Simulation summary

PET-OMat-S (machine-learned potential) predicts that CrB-type YGe [Cmcm] (-2.4% uniaxial strain along [100]) has an energy relative to the unstrained structure of 4.274 meV atom⁻¹ and an axial stress under uniaxial loading (tensile positive) of -2.459 GPa. AM05 gives SnIn$_{4}$ [C2/m] ((001) plane strained biaxially by +1.5%, remaining dimensions unchanged) a density of states N(E) averaged over approximately E$_{F}$ ± 0.2 eV of 0.450 states/eV per atom, an energy relative to the unstrained structure of 4.231 meV atom⁻¹ and a mean in-plane stress (negative in compression) of 1.464 GPa. WC gives GaAlSc [Cmcm] an E$_{form}$ of -0.5 eV per atom. DFT-r2SCAN gives Cd$_{2}$SrK$_{2}$S$_{4}$ [C2/m] (remark: doubtful) a hole effective mass (harmonic mean over directions) of 1.064 m_0. HSE12 predicts that MoTa$_{2}$O$_{8}$ [Cmm2] (with the lattice vectors of V$_{2}$MoO$_{8}$) has a computed bandgap of 3.3 eV. DFT-PBEsol predicts that Zn$_{2}$Ba$_{2}$OSe$_{2}$F$_{2}$ [I4/mmm] has a hole effective mass (harmonic mean over directions) of 1.797 m_0, a shear modulus (VRH average) of 28.01 GPa, a Hill-averaged Young's modulus of 73.94 GPa, a c$_{11}$ of 115.8 GPa and a c$_{12}$ of 76.98 GPa. DFT-PBEsol predicts that chalcopyrite GaAgS$_{2}$ has an E$_{form}$ of -0.5 eV per atom. Experimentally, GaAgS2 (I-42d) has a formation enthalpy of -302.8 kJ/mol (298 K, EMF). DFT-HSE06 predicts that rock-salt TaC [Fm-3m] (+3% uniaxial strain along [111], other dimensions held) has a min. optical phonon freq. at Γ (imag. as negative) of 523.4 1/cm. DFT-r2SCAN gives CuTiMg$_{2}$ [I4/mmm] a mean atomic volume of 17 A^3/atom. DFT (LDA) gives TiTa4 [R-3m] a density of states N(E) averaged over approximately E$_{F}$ ± 0.2 eV of 1.484 states/eV per atom. PET-OMat-S (machine-learned potential) predicts that NbAu [Pmma] (remark: without LO-TO splitting) has an ω$_{max}$(Γ) of 209 1/cm. DFT-r2SCAN gives AlGaP$_{2}$ [Cm] an average P-site bond length (4 nearest neighbors) of 2.367 Å. N12 predicts that AuLa$_{2}$Si [Amm2] has a mean atomic volume of 26 A^3/atom. DFT-r2SCAN gives MgP2 [Pna21] a volumetric mass density of 2.067 g/cm³, an average nearest-neighbor distance of 2.296 Å, a b of 5.370 Å, a cell parameter along the c axis of 5.242 Å and an average Mg-site bond length (4 nearest neighbors) of 2.570 Å. LAK gives rhombohedral NbKO$_{3}$ [R3m] ((0001)-plane biaxial strain: -2%) an energy relative to the unstrained structure of 10.55 meV atom⁻¹ and a mean in-plane stress (negative in compression) of -5.934 GPa. rMS-RPBEl gives InNbTi$_{2}$ [Fm$\bar{3}$m] a density of states N(E) averaged over approximately E$_{F}$ ± 0.2 eV of 0.868 states/eV per atom and an average Fermi velocity of 3.623 10⁵ m/s. DFT-PBEsol gives MgB$_{2}$GeN$_{4}$ [I$\bar{4}$2m] (at p = 8 GPa) (remark: without LO-TO splitting) an ω$_{max}$(Γ) of 951 1/cm. mBJ predicts that In2Te5 [I4/m] has a computed direct gap E$_{g}$,dir of 1.530 eV. WC predicts that V2NiSi2 [Immm] has a density of states N(E) averaged over approximately E$_{F}$ ± 0.2 eV of 0.514 states/eV per atom. HSE12s predicts that Cu$_{2}$Mg$_{2}$Eu$_{3}$P$_{4}$ [P$\bar{3}$m1] has a magnetic moment of 1.9 μ_B/atom. DFT-PBEsol gives MgPb4SSe4 [R3m] (remark: without LO-TO splitting) an ω$_{max}$(Γ) of 286 1/cm. DFT-PBEsol predicts that TiNBr [R$\bar{3}$m] has a computed bandgap of 0.6 eV. DFT (LDA) gives Cd$_{4}$SSe$_{3}$ [R3m] ((0001)-plane biaxial strain: +2%) an energy relative to the unstrained structure of 6.167 meV atom⁻¹ and a mean in-plane stress (negative in compression) of 1.828 GPa. SevenNet-0 (machine-learned potential) predicts that In$_{3}$Ga$_{2}$As$_{2}$Bi$_{3}$ [R3m] has a shear modulus (VRH average) of 10.92 GPa, a Hill-averaged Young's modulus of 29.66 GPa, a c$_{11}$ of 47.01 GPa, a c$_{12}$ of 26.48 GPa, a c$_{13}$ of 27.62 GPa and a c$_{33}$ of 58.42 GPa. DFT-PBEsol predicts that Ga$_{2}$Cu$_{2}$Se$_{3}$Te [C2] (+2.4% shear, axes [100] and [010]) has a min. optical phonon freq. at Γ (imag. as negative) of 59.88 1/cm. DFT-PBEsol predicts that Sn$_{2}$CdZnLa$_{3}$ [Imm2] has a compression modulus of 56 GPa. r2SCAN+D3(BJ) predicts that Ag$_{2}$PtPd [F222] has a mean atomic volume of 16 A^3/atom. DFT-r2SCAN gives Sc$_{2}$Si$_{3}$ [Fdd2] a unit cell dimension a of 9.017 Å, a b of 13.71 Å, a cell parameter along the c axis of 5.339 Å, a volumetric mass density of 3.504 g/cm³ and an average nearest-neighbor distance of 2.580 Å. WC predicts that CdZnMgSe$_{2}$Te [Cm] has an E$_{mix}$ (ref. MgZn$_{2}$Se$_{2}$Te and MgCd$_{2}$Se$_{2}$Te, both P3m1) of 0.018 meV atom⁻¹. DFT-HSE06 predicts that Ga$_{3}$Sr$_{3}$Ge$_{2}$SbO$_{14}$ [P321] has a computed direct gap E$_{g}$,dir of 5.179 eV. DFT-r2SCAN gives Hg₂Pb₂SSeTe₂ [Cmm2, no. 35] an E$_{form}$ of -0.2 eV per atom. DFT-r2SCAN predicts that AlGa$_{2}$PSb$_{2}$ [P3m1] ((10$\bar{1}$0)-plane biaxial strain: -1%) has a min. optical phonon freq. at Γ (imag. as negative) of 45.93 1/cm.